Ag2ZnGeS4 in P-42m, temperature: 300 by r²SCAN -> κL along the highest-κ direction at 300 K (r2SCAN, BTE) 1.30 W m-1 K-1, direction-averaged phonon thermal conductivity of the isotopically pure crystal at 300 K from the Boltzmann transport equation with r2SCAN 1.11 W m-1 K-1, four-phonon scattering fraction for heat-carrying modes at 300 K from the Boltzmann transport equation with r2SCAN 24.7 %, MFP below which phonons contribute 50% of κ_lat at 300 K (r²SCAN, BTE) 4.6 nm, r2SCAN phonon thermal conductivity in the a direction at 300 K from Boltzmann transport theory 1.30 W m-1 K-1, r2SCAN lattice thermal conductivity κL in the b direction at 300 K from the phonon Boltzmann equation 1.30 W m-1 K-1
Te8S in C2, temperature: 300 by r²SCAN+rVV10 -> κL along the highest-κ direction at 300 K (r2SCAN, BTE) 1.47 W m-1 K-1, direction-averaged phonon thermal conductivity of the isotopically pure crystal at 300 K from the Boltzmann transport equation with r2SCAN 1.10 W m-1 K-1, four-phonon scattering fraction for heat-carrying modes at 300 K from the Boltzmann transport equation with r2SCAN 7.7 %, MFP below which phonons contribute 50% of κ_lat at 300 K (r²SCAN, BTE) 20.0 nm, r2SCAN phonon thermal conductivity in the a direction at 300 K from Boltzmann transport theory 0.99 W m-1 K-1, r2SCAN lattice thermal conductivity κL in the b direction at 300 K from the phonon Boltzmann equation 0.83 W m-1 K-1
KBa3VAs4 in P-43n, temperature: 300 by r²SCAN -> κL along the highest-κ direction at 300 K (r2SCAN, BTE) 0.76 W m-1 K-1, direction-averaged phonon thermal conductivity of the isotopically pure crystal at 300 K from the Boltzmann transport equation with r2SCAN 0.76 W m-1 K-1, four-phonon scattering fraction for heat-carrying modes at 300 K from the Boltzmann transport equation with r2SCAN 3.7 %, MFP below which phonons contribute 50% of κ_lat at 300 K (r²SCAN, BTE) 39.0 nm, r2SCAN phonon thermal conductivity in the a direction at 300 K from Boltzmann transport theory 0.76 W m-1 K-1, r2SCAN lattice thermal conductivity κL in the b direction at 300 K from the phonon Boltzmann equation 0.76 W m-1 K-1
HgCd2ZnSb4 in Pc by r²SCAN -> κL along the highest-κ direction at 300 K (r2SCAN, BTE) 0.51 W m-1 K-1
AlGe2Si2As in Pmn2_1, temperature: 300 by r²SCAN+rVV10 -> κL along the highest-κ direction at 300 K (r2SCAN, BTE) 89.17 W m-1 K-1, direction-averaged phonon thermal conductivity of the isotopically pure crystal at 300 K from the Boltzmann transport equation with r2SCAN 86.36 W m-1 K-1, four-phonon scattering fraction for heat-carrying modes at 300 K from the Boltzmann transport equation with r2SCAN 11.8 %, MFP below which phonons contribute 50% of κ_lat at 300 K (r²SCAN, BTE) 595.8 nm, r2SCAN phonon thermal conductivity in the a direction at 300 K from Boltzmann transport theory 89.17 W m-1 K-1, r2SCAN lattice thermal conductivity κL in the b direction at 300 K from the phonon Boltzmann equation 58.30 W m-1 K-1
GaSiCN in P3m1, temperature: 300 by r²SCAN -> κL along the highest-κ direction at 300 K (r2SCAN, BTE) 212.83 W m-1 K-1, direction-averaged phonon thermal conductivity of the isotopically pure crystal at 300 K from the Boltzmann transport equation with r2SCAN 216.59 W m-1 K-1, four-phonon scattering fraction for heat-carrying modes at 300 K from the Boltzmann transport equation with r2SCAN 2.0 %, MFP below which phonons contribute 50% of κ_lat at 300 K (r²SCAN, BTE) 830.5 nm, r2SCAN phonon thermal conductivity in the a direction at 300 K from Boltzmann transport theory 212.83 W m-1 K-1, r2SCAN lattice thermal conductivity κL in the b direction at 300 K from the phonon Boltzmann equation 212.83 W m-1 K-1
PtSiS in Pca21, temperature: 300 by r²SCAN+rVV10 -> κL along the highest-κ direction at 300 K (r2SCAN, BTE) 44.31 W m-1 K-1, direction-averaged phonon thermal conductivity of the isotopically pure crystal at 300 K from the Boltzmann transport equation with r2SCAN 38.98 W m-1 K-1, four-phonon scattering fraction for heat-carrying modes at 300 K from the Boltzmann transport equation with r2SCAN 4.0 %, MFP below which phonons contribute 50% of κ_lat at 300 K (r²SCAN, BTE) 216.9 nm, r2SCAN phonon thermal conductivity in the a direction at 300 K from Boltzmann transport theory 40.09 W m-1 K-1, r2SCAN lattice thermal conductivity κL in the b direction at 300 K from the phonon Boltzmann equation 29.28 W m-1 K-1
chalcopyrite BeSiN2 in I-42d, temperature: 300, grain: 2 by r²SCAN -> κL along the highest-κ direction at 300 K (r2SCAN, BTE) 204.78 W m-1 K-1, direction-averaged phonon thermal conductivity of the isotopically pure crystal at 300 K from the Boltzmann transport equation with r2SCAN 187.16 W m-1 K-1, four-phonon scattering fraction for heat-carrying modes at 300 K from the Boltzmann transport equation with r2SCAN 2.1 %, MFP below which phonons contribute 50% of κ_lat at 300 K (r²SCAN, BTE) 179.9 nm, r2SCAN phonon thermal conductivity in the a direction at 300 K from Boltzmann transport theory 166.27 W m-1 K-1, r2SCAN lattice thermal conductivity κL in the b direction at 300 K from the phonon Boltzmann equation 166.27 W m-1 K-1
Ga2GeAs2 in R3m, temperature: 300 by r²SCAN -> κL along the highest-κ direction at 300 K (r2SCAN, BTE) 39.92 W m-1 K-1, direction-averaged phonon thermal conductivity of the isotopically pure crystal at 300 K from the Boltzmann transport equation with r2SCAN 38.82 W m-1 K-1, four-phonon scattering fraction for heat-carrying modes at 300 K from the Boltzmann transport equation with r2SCAN 9.7 %, MFP below which phonons contribute 50% of κ_lat at 300 K (r²SCAN, BTE) 162.3 nm, r2SCAN phonon thermal conductivity in the a direction at 300 K from Boltzmann transport theory 39.92 W m-1 K-1, r2SCAN lattice thermal conductivity κL in the b direction at 300 K from the phonon Boltzmann equation 39.92 W m-1 K-1
BaHo2NiO5 in Immm, temperature: 300 by r²SCAN (remark: without scattering by spins) -> κL along the highest-κ direction at 300 K (r2SCAN, BTE) 4.33 W m-1 K-1, direction-averaged phonon thermal conductivity of the isotopically pure crystal at 300 K from the Boltzmann transport equation with r2SCAN 3.64 W m-1 K-1, r2SCAN phonon thermal conductivity in the a direction at 300 K from Boltzmann transport theory 4.33 W m-1 K-1, r2SCAN lattice thermal conductivity κL in the b direction at 300 K from the phonon Boltzmann equation 3.68 W m-1 K-1, κph ∥ c (300 K, BTE, r2SCAN) 2.88 W m-1 K-1
PtGeS in Pca2_1, temperature: 300 by r²SCAN -> κL along the highest-κ direction at 300 K (r2SCAN, BTE) 25.94 W m-1 K-1, direction-averaged phonon thermal conductivity of the isotopically pure crystal at 300 K from the Boltzmann transport equation with r2SCAN 23.63 W m-1 K-1, four-phonon scattering fraction for heat-carrying modes at 300 K from the Boltzmann transport equation with r2SCAN 3.2 %, MFP below which phonons contribute 50% of κ_lat at 300 K (r²SCAN, BTE) 142.6 nm, r2SCAN phonon thermal conductivity in the a direction at 300 K from Boltzmann transport theory 23.22 W m-1 K-1, r2SCAN lattice thermal conductivity κL in the b direction at 300 K from the phonon Boltzmann equation 19.04 W m-1 K-1
BeGa2GeN4 in Pmn2_1, temperature: 300 by r²SCAN -> κL along the highest-κ direction at 300 K (r2SCAN, BTE) 70.60 W m-1 K-1, direction-averaged phonon thermal conductivity of the isotopically pure crystal at 300 K from the Boltzmann transport equation with r2SCAN 75.40 W m-1 K-1, four-phonon scattering fraction for heat-carrying modes at 300 K from the Boltzmann transport equation with r2SCAN 1.8 %, MFP below which phonons contribute 50% of κ_lat at 300 K (r²SCAN, BTE) 261.8 nm, r2SCAN phonon thermal conductivity in the a direction at 300 K from Boltzmann transport theory 61.26 W m-1 K-1, r2SCAN lattice thermal conductivity κL in the b direction at 300 K from the phonon Boltzmann equation 69.42 W m-1 K-1
Ga2SnTe in I-42d, temperature: 300 by r²SCAN+rVV10 -> κL along the highest-κ direction at 300 K (r2SCAN, BTE) 9.37 W m-1 K-1, direction-averaged phonon thermal conductivity of the isotopically pure crystal at 300 K from the Boltzmann transport equation with r2SCAN 9.18 W m-1 K-1, four-phonon scattering fraction for heat-carrying modes at 300 K from the Boltzmann transport equation with r2SCAN 12.0 %, MFP below which phonons contribute 50% of κ_lat at 300 K (r²SCAN, BTE) 125.4 nm, r2SCAN phonon thermal conductivity in the a direction at 300 K from Boltzmann transport theory 9.37 W m-1 K-1, r2SCAN lattice thermal conductivity κL in the b direction at 300 K from the phonon Boltzmann equation 9.37 W m-1 K-1
CaIn2O4 in Fd-3m by r²SCAN -> κL along the highest-κ direction at 300 K (r2SCAN, BTE) 14.69 W m-1 K-1
CsAcSiO4 in P2_12_12_1, temperature: 300 by r²SCAN -> κL along the highest-κ direction at 300 K (r2SCAN, BTE) 1.32 W m-1 K-1, direction-averaged phonon thermal conductivity of the isotopically pure crystal at 300 K from the Boltzmann transport equation with r2SCAN 1.24 W m-1 K-1, four-phonon scattering fraction for heat-carrying modes at 300 K from the Boltzmann transport equation with r2SCAN 11.0 %, MFP below which phonons contribute 50% of κ_lat at 300 K (r²SCAN, BTE) 9.5 nm, r2SCAN phonon thermal conductivity in the a direction at 300 K from Boltzmann transport theory 1.22 W m-1 K-1, r2SCAN lattice thermal conductivity κL in the b direction at 300 K from the phonon Boltzmann equation 1.32 W m-1 K-1
Ca3Mg2O2N2 in R-3m, temperature: 300, grain: 20 by r²SCAN -> κL along the highest-κ direction at 300 K (r2SCAN, BTE) 12.84 W m-1 K-1, direction-averaged phonon thermal conductivity of the isotopically pure crystal at 300 K from the Boltzmann transport equation with r2SCAN 12.05 W m-1 K-1, four-phonon scattering fraction for heat-carrying modes at 300 K from the Boltzmann transport equation with r2SCAN 9.4 %, MFP below which phonons contribute 50% of κ_lat at 300 K (r²SCAN, BTE) 17.3 nm, r2SCAN phonon thermal conductivity in the a direction at 300 K from Boltzmann transport theory 12.84 W m-1 K-1, r2SCAN lattice thermal conductivity κL in the b direction at 300 K from the phonon Boltzmann equation 12.84 W m-1 K-1
InGeS3 in P-31m by r²SCAN+rVV10 -> κL along the highest-κ direction at 300 K (r2SCAN, BTE) 7.20 W m-1 K-1
HgCdSe2 in P-4m2, temperature: 300 by r²SCAN+rVV10 -> κL along the highest-κ direction at 300 K (r2SCAN, BTE) 0.75 W m-1 K-1, direction-averaged phonon thermal conductivity of the isotopically pure crystal at 300 K from the Boltzmann transport equation with r2SCAN 0.68 W m-1 K-1, four-phonon contribution to the total scattering rate of heat-carrying phonons at 300 K (dispersion-corrected r2SCAN) 48 %, MFP below which phonons contribute 50% of κ_lat at 300 K (r²SCAN, BTE) 4.7 nm, r2SCAN phonon thermal conductivity in the a direction at 300 K from Boltzmann transport theory 0.75 W m-1 K-1, r2SCAN lattice thermal conductivity κL in the b direction at 300 K from the phonon Boltzmann equation 0.75 W m-1 K-1
monoclinic PdSe2 by r²SCAN -> κL along the highest-κ direction at 300 K (r2SCAN, BTE) 11.47 W m-1 K-1, fraction of bulk lattice thermal conductivity retained at a grain size of 50 nm at 300 K (r2SCAN) 51 %
HgGa4P4Se in R3m by r²SCAN -> κL along the highest-κ direction at 300 K (r2SCAN, BTE) 5.92 W m-1 K-1, direction-averaged phonon thermal conductivity of the isotopically pure crystal at 300 K from the Boltzmann transport equation with r2SCAN 4.50 W m-1 K-1, four-phonon scattering fraction for heat-carrying modes at 300 K from the Boltzmann transport equation with r2SCAN 20.0 %, MFP below which phonons contribute 50% of κ_lat at 300 K (r²SCAN, BTE) 23.6 nm, r2SCAN phonon thermal conductivity in the a direction at 300 K from Boltzmann transport theory 5.92 W m-1 K-1, r2SCAN lattice thermal conductivity κL in the b direction at 300 K from the phonon Boltzmann equation 5.92 W m-1 K-1
Be3WN4 in Pmn21, temperature: 300 by r²SCAN -> κL along the highest-κ direction at 300 K (r2SCAN, BTE) 33.02 W m-1 K-1, direction-averaged phonon thermal conductivity of the isotopically pure crystal at 300 K from the Boltzmann transport equation with r2SCAN 31.58 W m-1 K-1, four-phonon scattering fraction for heat-carrying modes at 300 K from the Boltzmann transport equation with r2SCAN 2.7 %, MFP below which phonons contribute 50% of κ_lat at 300 K (r²SCAN, BTE) 133.6 nm, r2SCAN phonon thermal conductivity in the a direction at 300 K from Boltzmann transport theory 33.02 W m-1 K-1, r2SCAN lattice thermal conductivity κL in the b direction at 300 K from the phonon Boltzmann equation 26.30 W m-1 K-1
Gd3Mg2AlSi2O12 in I4_1/acd, temperature: 300 by r²SCAN (remark: without scattering by spins) -> κL along the highest-κ direction at 300 K (r2SCAN, BTE) 6.22 W m-1 K-1, direction-averaged phonon thermal conductivity of the isotopically pure crystal at 300 K from the Boltzmann transport equation with r2SCAN 6.03 W m-1 K-1, r2SCAN phonon thermal conductivity in the a direction at 300 K from Boltzmann transport theory 6.22 W m-1 K-1, r2SCAN lattice thermal conductivity κL in the b direction at 300 K from the phonon Boltzmann equation 6.22 W m-1 K-1, κph ∥ c (300 K, BTE, r2SCAN) 5.56 W m-1 K-1
ScSbO4 in Cmmm, temperature: 300 by r²SCAN -> κL along the highest-κ direction at 300 K (r2SCAN, BTE) 52.52 W m-1 K-1, direction-averaged phonon thermal conductivity of the isotopically pure crystal at 300 K from the Boltzmann transport equation with r2SCAN 34.62 W m-1 K-1, four-phonon scattering fraction for heat-carrying modes at 300 K from the Boltzmann transport equation with r2SCAN 3.6 %, MFP below which phonons contribute 50% of κ_lat at 300 K (r²SCAN, BTE) 66.0 nm, r2SCAN phonon thermal conductivity in the a direction at 300 K from Boltzmann transport theory 20.12 W m-1 K-1, r2SCAN lattice thermal conductivity κL in the b direction at 300 K from the phonon Boltzmann equation 30.65 W m-1 K-1
In7As5S3 in Cm by r²SCAN+rVV10 -> κL along the highest-κ direction at 300 K (r2SCAN, BTE) 7.25 W m-1 K-1, κL/κL,bulk for 50 nm grains at 300 K (r2SCAN+vdW) 34 %